crystal & method & remark & nearest-neighbor Al distance at the lowest-energy site [Å] & perpendicular height over the clean surface's highest atom, in the most favorable site [Å] & QTAIM (Bader) charge at the minimum-energy site [e] & absolute value of the Hirshfeld-projected spin moment on the adatom, most stable site [μB] \\
\hline
individual Al ad-atom on Al(111) whose topmost layer has one in four atoms replaced by Bi & r2SCAN+rVV10 & the adatom is metastable, as it's lower once it enters or rearranges the surface; the added element's arrangement is assumed & 2.75 & 0.94 & 0.14 & 0.00 \\